Calculated properties

We ran ωB97X-D3(BJ) on gaseous Sc(MeCp)⁺ (doublet, cation of: (methylcyclopentadienyl)scandium) and found that its shortest Sc-C distance (center to ligand) is 2.315 Å and its longest Sc-C distance (center to ligand) is 2.406 Å.
We ran PBE0-D3(BJ) on gaseous ScCp2(vinyl) and found that its shortest Sc-C distance (centre to ligand) is 2.221 Å, its longest Sc-C distance (centre to ligand) is 2.468 Å, its intrinsic atomic orbital charge on the central Sc is 1.31 e and its Bader charge on the central Sc is 1.84 e.